First-principles data

Task: estimate the r2SCAN+D3(BJ) result for monoclinic InSbSTe<sub>2</sub> [C2/m].
Answer: average electron effective mass 0.26 m_0

Q: What does DFT (PBEsol) give for hexagonal Sr-Mg compound SrMg<sub>5</sub> [P6/mmm] (using the SrIn<sub>5</sub> cell parameters)?
A: The ρλ along the c-axis is 12.63 10⁻¹⁶ Ω m².